Simulation summary

## Ca₂GaAl₂ (C2/m)
r2SCAN results
permittivity at 633 nm (ε1): 2.0
permittivity at 633 nm (ε2): 22